DFT results

| Crystal | Method | Mass that the first step takes up as S [%] |
|---|---|---|
| 1T-cobalt ditelluride | r2SCAN meta-GGA | 13.6 |